Calculated properties

crystal	space group	system	method	remark	result
ordered In0.5Ga0.5N	Cm	sheared by +5.4% between the [100] and [010] axes	PBE+D3(BJ)	-	harmonic average of the effective mass of holes over crystal directions 0.125 m0; ΔE vs. the undeformed cell 7.416 meV atom⁻¹; τ 3.212 GPa
hexagonal Ge2Sb2Te5	P-3m1	[11-20] axis strained by +2%, remaining dimensions unchanged	rev-vdW-DF2	doubtful: the gap is so narrow that the bands may be inverted	harmonic average of the effective mass of holes over crystal directions 0.056 m0
CrTaO4	I41md	-	PBEsol	-	harmonic average of the effective mass of holes over crystal directions 1.798 m0; maximum site-projected spin moment 2.740 μ_B
HfTiO4	P2/c	-	PBE	doubtful	harmonic average of the effective mass of holes over crystal directions 1.809 m0
YGa2InN4	I-4m2	-	PBEsol	doubtful: the gap is so narrow that the bands may be inverted	harmonic average of the effective mass of holes over crystal directions 0.152 m0
ordered PtSe0.25S1.75	-	2D slab	GLLB-SC	-	harmonic average of the effective mass of holes over crystal directions 0.921 m0
ordered Sn0.25Ge0.25Si0.5O2	Imm2	under biaxial strain of -1% in the (010) plane	LDA	-	harmonic average of the effective mass of holes over crystal directions 1.309 m0
BaAl2ZrO6	P4/mmm	-	PBEsol	-	harmonic average of the effective mass of holes over crystal directions 1.947 m0